Calculations on K2CdTl3 (#8) with r2SCAN yield a states at the Fermi level per eV per atom of its element (Cd 4d) of 0.007, a states at the Fermi level per eV per atom of its element (Tl 6s) of 0.019 and a states at the Fermi level per eV per atom of its element (Tl 6p) of 0.61.
With r2SCAN, we obtain for BaPtAg2 (R3m) a states at the Fermi level per eV per atom of its element (Ba 5d) of 0.48, a states at the Fermi level per eV per atom of its element (Pt 5d) of 0.27 and a states at the Fermi level per eV per atom of its element (Ag 4d) of 0.064.
Calculations on La8In2Ga (#71) with r2SCAN yield a states at the Fermi level per eV per atom of its element (La 5d) of 1.16, a states at the Fermi level per eV per atom of its element (La 4f) of 0.12, a states at the Fermi level per eV per atom of its element (In 5s) of 0.036, a states at the Fermi level per eV per atom of its element (In 5p) of 0.25, a states at the Fermi level per eV per atom of its element (Ga 4s) of 0.018 and a states at the Fermi level per eV per atom of its element (Ga 4p) of 0.38.
Calculations on HfCoSn (#189) with r2SCAN yield a states at the Fermi level per eV per atom of its element (Hf 5d) of 0.27, a states at the Fermi level per eV per atom of its element (Co 3d) of 0.17, a states at the Fermi level per eV per atom of its element (Sn 5s) of 0.006 and a states at the Fermi level per eV per atom of its element (Sn 5p) of 0.13.
Calculations on La3IrAl3Si2 (#189) with r2SCAN yield a states at the Fermi level per eV per atom of its element (La 5d) of 0.48, a states at the Fermi level per eV per atom of its element (La 4f) of 0.047, a states at the Fermi level per eV per atom of its element (Ir 5d) of 0.23, a states at the Fermi level per eV per atom of its element (Al 3p) of 0.17 and a states at the Fermi level per eV per atom of its element (Si 3p) of 0.073.
With r2SCAN, we obtain for Ni9Al2As (#123) a states at the Fermi level per eV per atom of its element (Ni 3d) of 0.58, a states at the Fermi level per eV per atom of its element (Al 3p) of 0.088, a states at the Fermi level per eV per atom of its element (As 4s) of 0.006 and a states at the Fermi level per eV per atom of its element (As 4p) of 0.12.
Calculations on YHfIn6 (P4/mmm) with r2SCAN yield a states at the Fermi level per eV per atom of its element (Y 4d) of 0.38, a states at the Fermi level per eV per atom of its element (Hf 5d) of 0.57, a states at the Fermi level per eV per atom of its element (In 5s) of 0.075 and a states at the Fermi level per eV per atom of its element (In 5p) of 0.17.
Calculations on VCrP2 (Pmc21) with r2SCAN yield a states at the Fermi level per eV per atom of its element (V 3d) of 0.14, a states at the Fermi level per eV per atom of its element (Cr 3d) of 0.059 and a states at the Fermi level per eV per atom of its element (P 3p) of 0.030.
With r2SCAN, we obtain for Hf5CN4 (#166) a states at the Fermi level per eV per atom of its element (Hf 5d) of 0.42, a states at the Fermi level per eV per atom of its element (C 2p) of 0.11 and a states at the Fermi level per eV per atom of its element (N 2p) of 0.10.
Calculations on NbV3C2As2 (P3m1) with r2SCAN yield a states at the Fermi level per eV per atom of its element (Nb 4d) of 0.62, a states at the Fermi level per eV per atom of its element (V 3d) of 0.96, a states at the Fermi level per eV per atom of its element (C 2p) of 0.071, a states at the Fermi level per eV per atom of its element (As 4s) of 0.017 and a states at the Fermi level per eV per atom of its element (As 4p) of 0.15.
With r2SCAN, we obtain for La2CoNiSn4 (Amm2) a states at the Fermi level per eV per atom of its element (La 5d) of 0.37, a states at the Fermi level per eV per atom of its element (La 4f) of 0.064, a states at the Fermi level per eV per atom of its element (Co 3d) of 0.46, a states at the Fermi level per eV per atom of its element (Ni 3d) of 0.36, a states at the Fermi level per eV per atom of its element (Sn 5s) of 0.022 and a states at the Fermi level per eV per atom of its element (Sn 5p) of 0.15.
Calculations on AgSnGeTe3 (#11) with r2SCAN+rVV10 yield a states at the Fermi level per eV per atom of its element (Ag 4d) of 0.043, a states at the Fermi level per eV per atom of its element (Sn 5s) of 0.14, a states at the Fermi level per eV per atom of its element (Sn 5p) of 0.10, a states at the Fermi level per eV per atom of its element (Ge 4s) of 0.17, a states at the Fermi level per eV per atom of its element (Ge 4p) of 0.093 and a states at the Fermi level per eV per atom of its element (Te 5s) of 0.008.
Calculations on RhCu2Zn3 (#65) with r2SCAN yield a states at the Fermi level per eV per atom of its element (Rh 4d) of 0.64, a states at the Fermi level per eV per atom of its element (Cu 3d) of 0.086 and a states at the Fermi level per eV per atom of its element (Zn 3d) of 0.012.
Calculations on Y3Cu2In9 (#71) with r2SCAN yield a states at the Fermi level per eV per atom of its element (Y 4d) of 0.81, a states at the Fermi level per eV per atom of its element (Cu 3d) of 0.098, a states at the Fermi level per eV per atom of its element (In 5s) of 0.062 and a states at the Fermi level per eV per atom of its element (In 5p) of 0.19.
Calculations on La3RhPd2Sn3 (#189) with r2SCAN yield a states at the Fermi level per eV per atom of its element (La 5d) of 0.40, a states at the Fermi level per eV per atom of its element (La 4f) of 0.051, a states at the Fermi level per eV per atom of its element (Rh 4d) of 0.25, a states at the Fermi level per eV per atom of its element (Pd 4d) of 0.094, a states at the Fermi level per eV per atom of its element (Sn 5s) of 0.013 and a states at the Fermi level per eV per atom of its element (Sn 5p) of 0.29.
With r2SCAN, we obtain for Hf3MnRu2 (#123) a states at the Fermi level per eV per atom of its element (Hf 5d) of 0.24, a states at the Fermi level per eV per atom of its element (Mn 3d) of 0.67 and a states at the Fermi level per eV per atom of its element (Ru 4d) of 0.17.
Calculations on Ti4BBi2 (#87) with r2SCAN yield a states at the Fermi level per eV per atom of its element (Ti 3d) of 0.79, a states at the Fermi level per eV per atom of its element (B 2p) of 0.029, a states at the Fermi level per eV per atom of its element (Bi 6s) of 0.009 and a states at the Fermi level per eV per atom of its element (Bi 6p) of 0.19.
With r2SCAN+rVV10, we obtain for C40H24F4N2O8Ru2 (#2) a states at the Fermi level per eV per atom of its element (N 2p) of 0.34, a states at the Fermi level per eV per atom of its element (H 1s) of 0.00, a states at the Fermi level per eV per atom of its element (Ru 4d) of 2.27, a states at the Fermi level per eV per atom of its element (C 2p) of 0.027, a states at the Fermi level per eV per atom of its element (O 2p) of 0.12 and a states at the Fermi level per eV per atom of its element (F 2p) of 0.00.
With r2SCAN, we obtain for La2Pd2Cu15 (#166) a states at the Fermi level per eV per atom of its element (La 5d) of 0.59, a states at the Fermi level per eV per atom of its element (La 4f) of 0.059, a states at the Fermi level per eV per atom of its element (Pd 4d) of 0.15 and a states at the Fermi level per eV per atom of its element (Cu 3d) of 0.088.
With r2SCAN, we obtain for FeNi14Al (#38) a states at the Fermi level per eV per atom of its element (Fe 3d) of 0.70, a states at the Fermi level per eV per atom of its element (Ni 3d) of 1.03 and a states at the Fermi level per eV per atom of its element (Al 3p) of 0.23.
Calculations on ScAsTe (#129) with r2SCAN yield a states at the Fermi level per eV per atom of its element (Sc 3d) of 0.19, a states at the Fermi level per eV per atom of its element (As 4s) of 0.035, a states at the Fermi level per eV per atom of its element (As 4p) of 0.26, a states at the Fermi level per eV per atom of its element (Te 5s) of 0.018 and a states at the Fermi level per eV per atom of its element (Te 5p) of 0.40.
With r2SCAN+U, we obtain for HoNiO3 perovskite (#62) a states at the Fermi level per eV per atom of its element (Ho 5d) of 0.014, a states at the Fermi level per eV per atom of its element (Ni 3d) of 0.18 and a states at the Fermi level per eV per atom of its element (O 2p) of 0.13.
With r2SCAN, we obtain for CaLa3Ru (#8) a states at the Fermi level per eV per atom of its element (Ca 3d) of 0.40, a states at the Fermi level per eV per atom of its element (La 5d) of 0.98, a states at the Fermi level per eV per atom of its element (La 4f) of 0.086 and a states at the Fermi level per eV per atom of its element (Ru 4d) of 0.17.
With r2SCAN, we obtain for Cu2PSe3 (#44) a states at the Fermi level per eV per atom of its element (Cu 3d) of 0.28, a states at the Fermi level per eV per atom of its element (P 3p) of 0.11 and a states at the Fermi level per eV per atom of its element (Se 4p) of 0.25.
Calculations on LaRh2Ga3 (#63) with r2SCAN yield a states at the Fermi level per eV per atom of its element (La 5d) of 0.69, a states at the Fermi level per eV per atom of its element (La 4f) of 0.092, a states at the Fermi level per eV per atom of its element (Rh 4d) of 0.45, a states at the Fermi level per eV per atom of its element (Ga 4s) of 0.030 and a states at the Fermi level per eV per atom of its element (Ga 4p) of 0.30.
Calculations on ScMg5Pd6 (#10) with r2SCAN yield a states at the Fermi level per eV per atom of its element (Sc 3d) of 0.77 and a states at the Fermi level per eV per atom of its element (Pd 4d) of 0.19.
With r2SCAN, we obtain for Pt3Sb (#139) a states at the Fermi level per eV per atom of its element (Pt 5d) of 0.14, a states at the Fermi level per eV per atom of its element (Sb 5s) of 0.007 and a states at the Fermi level per eV per atom of its element (Sb 5p) of 0.085.
With r2SCAN, we obtain for Sc5HfN5 (#12) a states at the Fermi level per eV per atom of its element (Sc 3d) of 0.47, a states at the Fermi level per eV per atom of its element (Hf 5d) of 0.35 and a states at the Fermi level per eV per atom of its element (N 2p) of 0.050.
With r2SCAN, we obtain for BaCa3Pt (#221) a states at the Fermi level per eV per atom of its element (Ba 5d) of 1.12, a states at the Fermi level per eV per atom of its element (Ca 3d) of 0.35 and a states at the Fermi level per eV per atom of its element (Pt 5d) of 0.049.
With r2SCAN, we obtain for AuCu3-type YIn3 (#221) a states at the Fermi level per eV per atom of its element (Y 4d) of 0.58, a states at the Fermi level per eV per atom of its element (In 5s) of 0.14 and a states at the Fermi level per eV per atom of its element (In 5p) of 0.29.
With r2SCAN, we obtain for Mg3AuIn (Pm-3m) a states at the Fermi level per eV per atom of its element (Au 5d) of 0.049, a states at the Fermi level per eV per atom of its element (In 5s) of 0.068 and a states at the Fermi level per eV per atom of its element (In 5p) of 0.49.
With r2SCAN, we obtain for Ti4Ru5Ge (#123) a states at the Fermi level per eV per atom of its element (Ti 3d) of 0.19, a states at the Fermi level per eV per atom of its element (Ru 4d) of 0.095, a states at the Fermi level per eV per atom of its element (Ge 4s) of 0.042 and a states at the Fermi level per eV per atom of its element (Ge 4p) of 0.042.